Calculated properties

| crystal | system | theory | remark | core-level C 1s binding energy (from the vacuum level of the adsorbate-free surface, calibrated to one measured line) [eV] |
|---|---|---|---|---|
| hydroxyl-covered monoclinic HfO<sub>2</sub>(-111) with OH densities of 2.3 nm⁻² (terminal) and 2.3 nm⁻² (bridging) | C atom (in C12H29N3Ta; bonded to 3 H and C; one of 7 alike) of the adsorbed product of the step O-H* + Ta(NtBu)(NEt2)3 → O-Ta(NtBu)(NEt2)2* + HNEt2, adsorbate coverage of 0.76 per nm² | HSE06 ΔSCF on r²SCAN+rVV10 geometries | its lab check passed, but had no case like this; the product may have lower forms | 289.94 |
| α-cristobalite SiO<sub>2</sub>(101) slab with single (Q3) silanols at a coverage of 4.9 nm⁻² | C atom (bonded to H, N and 2 C; one of 4 alike) of intact adsorbed bis(N,N'-diisopropylacetamidinato)magnesium, adsorbate coverage of 0.61 per nm² | r²SCAN ΔSCF on r²SCAN+rVV10 geometries | its lab check passed, but had no case like this; at best metastable, as a reacted form is lower | 290.95 |